Computed values

1. MnInSn2Se5 in Cmc21: r²SCAN+rVV10 electrons per atom (filled shells, Mn 3d) 5.3, band centre from the Fermi level (filled shells, Mn 3d) -3.39 eV, electrons per atom (filled shells, In 5s) 1.0, band centre from the Fermi level (filled shells, In 5s) -6.81 eV, electrons per atom (filled shells, In 5p) 1.7, electrons per atom (filled shells, Sn 5s) 1.8
2. Au5Sn4Sb in R-3m: r2SCAN electrons per atom (filled shells, Sb 5s) 1.8, band centre from the Fermi level (filled shells, Sb 5s) -9.26 eV, electrons per atom (filled shells, Sb 5p) 3.4, band centre from the Fermi level (filled shells, Sb 5p) -3.42 eV
3. Rb3As2Cl9 in P-3m1: r²SCAN+rVV10 electrons per atom (filled shells, Rb 4p) 6.0, band centre from the valence band top (filled shells, Rb 4p) -9.89 eV, electrons per atom (filled shells, As 4s) 1.9, band centre from the valence band top (filled shells, As 4s) -9.62 eV, electrons per atom (filled shells, As 4p) 2.3, electrons per atom (filled shells, Cl 3p) 5.5
4. La2AgAs in Cmcm: r²SCAN+rVV10 electrons per atom (filled shells, As 4s) 1.4, band centre from the Fermi level (filled shells, As 4s) -10.45 eV, electrons per atom (filled shells, As 4p) 3.6, band centre from the Fermi level (filled shells, As 4p) -2.56 eV
5. C14 ZrAl2 in P63/mmc: r2SCAN electrons per atom (filled shells, Zr 4d) 3.2, band centre from the Fermi level (filled shells, Zr 4d) -1.70 eV, electrons per atom (filled shells, Al 3p) 2.3, band centre from the Fermi level (filled shells, Al 3p) -3.68 eV
6. CuAu3Ge in P21/m: r2SCAN electrons per atom (filled shells, Cu 3d) 9.8, band centre from the Fermi level (filled shells, Cu 3d) -2.51 eV, electrons per atom (filled shells, Au 5d) 9.7, band centre from the Fermi level (filled shells, Au 5d) -4.73 eV, electrons per atom (filled shells, Ge 4s) 1.8, band centre from the Fermi level (filled shells, Ge 4s) -8.18 eV
7. ZrNiRhIn in F-43m: r2SCAN electrons per atom (filled shells, In 5s) 1.1, band centre from the Fermi level (filled shells, In 5s) -6.75 eV, electrons per atom (filled shells, In 5p) 2.5, band centre from the Fermi level (filled shells, In 5p) -3.25 eV
8. CaHfTeO6 in P-31c: r2SCAN electrons per atom (filled shells, O 2p) 5.0, band centre from the valence band top (filled shells, O 2p) -1.87 eV
9. LiPaUSe4 in Imma: r²SCAN+rVV10 electrons per atom (filled shells, Se 4p) 4.5, band centre from the valence band top (filled shells, Se 4p) -3.31 eV
10. Zn3(PO4)2·H2O in P21/c: r2SCAN electrons per atom (filled shells, O 2p) 5.2, band centre from the valence band top (filled shells, O 2p) -3.26 eV
11. Cs2PbNb6Br18 in R-3: r²SCAN+rVV10 electrons per atom (filled shells, Cs 5p) 6.0, band centre from the valence band top (filled shells, Cs 5p) -8.36 eV, electrons per atom (filled shells, Pb 6s) 2.0, band centre from the valence band top (filled shells, Pb 6s) -7.42 eV, electrons per atom (filled shells, Pb 6p) 1.4, electrons per atom (filled shells, Nb 4d) 4.0
12. BaPtGe3 in I4mm: r2SCAN electrons per atom (filled shells, Ba 5p) 5.9, band centre from the Fermi level (filled shells, Ba 5p) -13.42 eV, electrons per atom (filled shells, Pt 5d) 9.0, band centre from the Fermi level (filled shells, Pt 5d) -3.79 eV, electrons per atom (filled shells, Ge 4s) 1.6, band centre from the Fermi level (filled shells, Ge 4s) -8.32 eV
13. MgScO(BO3) in Pmc21: r2SCAN electrons per atom (filled shells, Sc 3d) 1.2, band centre from the valence band top (filled shells, Sc 3d) -2.83 eV, electrons per atom (filled shells, B 2p) 1.0, band centre from the valence band top (filled shells, B 2p) -4.77 eV, electrons per atom (filled shells, O 2p) 5.1, band centre from the valence band top (filled shells, O 2p) -2.68 eV
14. Tl2BiScTe4 in P2/m: r²SCAN+rVV10 electrons per atom (filled shells, Sc 3d) 1.6, band centre from the valence band top (filled shells, Sc 3d) -2.57 eV, electrons per atom (filled shells, Te 5s) 1.8, band centre from the valence band top (filled shells, Te 5s) -11.28 eV, electrons per atom (filled shells, Te 5p) 4.5, band centre from the valence band top (filled shells, Te 5p) -2.75 eV
15. TaFe2Al5 in I4/mmm: r2SCAN electrons per atom (filled shells, Ta 5d) 4.5, band centre from the Fermi level (filled shells, Ta 5d) -2.61 eV, electrons per atom (filled shells, Fe 3d) 6.9, band centre from the Fermi level (filled shells, Fe 3d) -2.45 eV, electrons per atom (filled shells, Al 3p) 2.2, band centre from the Fermi level (filled shells, Al 3p) -4.29 eV
16. CaAg2Ga3 in P6/mmm: r2SCAN electrons per atom (filled shells, Ag 4d) 9.7, band centre from the Fermi level (filled shells, Ag 4d) -5.68 eV, electrons per atom (filled shells, Ga 4s) 1.2, band centre from the Fermi level (filled shells, Ga 4s) -6.73 eV, electrons per atom (filled shells, Ga 4p) 2.6, band centre from the Fermi level (filled shells, Ga 4p) -3.41 eV
17. Pd6Cu2Ga in Fmmm: r2SCAN electrons per atom (filled shells, Pd 4d) 9.4, band centre from the Fermi level (filled shells, Pd 4d) -2.55 eV, electrons per atom (filled shells, Cu 3d) 9.7, band centre from the Fermi level (filled shells, Cu 3d) -2.14 eV, electrons per atom (filled shells, Ga 4s) 1.1, band centre from the Fermi level (filled shells, Ga 4s) -7.26 eV
18. CuV2(PO4)3 in C2: r²SCAN+U electrons per atom (filled shells, O 2p) 5.0, band centre from the Fermi level (filled shells, O 2p) -4.89 eV
19. Sc8CTe3Se3 in R-3m: r2SCAN electrons per atom (filled shells, Te 5p) 4.7, band centre from the Fermi level (filled shells, Te 5p) -4.07 eV, electrons per atom (filled shells, Se 4p) 4.7, band centre from the Fermi level (filled shells, Se 4p) -5.18 eV
20. PtCuIn in P4/nmm: r2SCAN electrons per atom (filled shells, Pt 5d) 9.1, band centre from the Fermi level (filled shells, Pt 5d) -3.44 eV, electrons per atom (filled shells, Cu 3d) 9.8, band centre from the Fermi level (filled shells, Cu 3d) -2.79 eV, electrons per atom (filled shells, In 5s) 1.2, band centre from the Fermi level (filled shells, In 5s) -6.09 eV
21. MoNi9Ga2 in P4/mmm: r2SCAN electrons per atom (filled shells, Ga 4p) 2.5, band centre from the Fermi level (filled shells, Ga 4p) -4.39 eV
22. CoBiSb in Pmn21: r2SCAN electrons per atom (filled shells, Co 3d) 8.1, band centre from the Fermi level (filled shells, Co 3d) -1.47 eV, electrons per atom (filled shells, Bi 6s) 1.8, band centre from the Fermi level (filled shells, Bi 6s) -10.99 eV, electrons per atom (filled shells, Bi 6p) 3.2, band centre from the Fermi level (filled shells, Bi 6p) -2.98 eV
23. Gd2HfO5 in Cmcm: r2SCAN electrons per atom (filled shells, Gd 5d) 1.2, band centre from the valence band top (filled shells, Gd 5d) -2.26 eV, electrons per atom (filled shells, Gd 4f) 7.1, band centre from the valence band top (filled shells, Gd 4f) -1.87 eV, electrons per atom (filled shells, Hf 5d) 1.7, band centre from the valence band top (filled shells, Hf 5d) -2.70 eV
24. C5H8N4O6 in P-1: r²SCAN+rVV10 electrons per atom (filled shells, N 2p) 3.0, band centre from the valence band top (filled shells, N 2p) -5.65 eV
25. La3CoRu in P21/m: r2SCAN electrons per atom (filled shells, La 5d) 2.3, band centre from the Fermi level (filled shells, La 5d) -1.84 eV, electrons per atom (filled shells, La 4f) 0.2, band centre from the Fermi level (filled shells, La 4f) -1.65 eV, electrons per atom (filled shells, Co 3d) 7.8, band centre from the Fermi level (filled shells, Co 3d) -2.00 eV
26. TiCr3Ni12 in P4/mmm: r2SCAN electrons per atom (filled shells, Ti 3d) 3.0, band centre from the Fermi level (filled shells, Ti 3d) -2.84 eV, electrons per atom (filled shells, Cr 3d) 5.1, band centre from the Fermi level (filled shells, Cr 3d) -2.41 eV, electrons per atom (filled shells, Ni 3d) 8.8, band centre from the Fermi level (filled shells, Ni 3d) -2.13 eV
27. K4Pu3ZrS8 in R-3m: r²SCAN+rVV10 electrons per atom (filled shells, S 3p) 4.8, band centre from the Fermi level (filled shells, S 3p) -3.86 eV
28. Sc3Mo3Ru10B4 in Amm2: r2SCAN electrons per atom (filled shells, Sc 3d) 1.8, band centre from the Fermi level (filled shells, Sc 3d) -2.22 eV, electrons per atom (filled shells, Mo 4d) 5.0, band centre from the Fermi level (filled shells, Mo 4d) -3.21 eV, electrons per atom (filled shells, Ru 4d) 7.2, band centre from the Fermi level (filled shells, Ru 4d) -2.84 eV
29. Rb2Cu2PdBr6 in C2/m: r²SCAN+rVV10 electrons per atom (filled shells, Rb 4p) 6.0, band centre from the valence band top (filled shells, Rb 4p) -10.61 eV, electrons per atom (filled shells, Cu 3d) 9.8, band centre from the valence band top (filled shells, Cu 3d) -1.06 eV, electrons per atom (filled shells, Pd 4d) 9.0, band centre from the valence band top (filled shells, Pd 4d) -2.54 eV
30. K2NiBr2Cl4 in I4/mmm: r²SCAN+U+rVV10 electrons per atom (filled shells, K 3p) 6.0, band centre from the valence band top (filled shells, K 3p) -11.96 eV, electrons per atom (filled shells, Ni 3d) 8.3, band centre from the valence band top (filled shells, Ni 3d) -3.75 eV, electrons per atom (filled shells, Br 4p) 5.4, band centre from the valence band top (filled shells, Br 4p) -1.64 eV
31. stannite Cu2CdSnSe4 in I-42m: r2SCAN electrons per atom (filled shells, Sn 5p) 2.0, electrons per atom (filled shells, Se 4p) 4.8, band centre from the Fermi level (filled shells, Se 4p) -3.64 eV
32. TiCu3Zn in Cmcm: r2SCAN electrons per atom (filled shells, Ti 3d) 3.2, band centre from the Fermi level (filled shells, Ti 3d) -2.08 eV, electrons per atom (filled shells, Cu 3d) 9.7, band centre from the Fermi level (filled shells, Cu 3d) -3.53 eV, electrons per atom (filled shells, Zn 3d) 10, band centre from the Fermi level (filled shells, Zn 3d) -7.47 eV